Computed values

AgC6F5 (No. 63) / r2SCAN+rVV10 / hole mass along the b-axis: 0.66 m0 / hole effective mass along [001]: 0.74 m0 / m_h* along a: 8.4 m0
SrCaCuAl (No. 160) / r2SCAN+rVV10 / 400–700 nm absorption cross section per volume of a sphere in water in the small-particle limit: 57 μm²/μm³ / 700–1350 nm absorption cross section per volume of a sphere in water in the small-particle limit: 6.9 μm²/μm³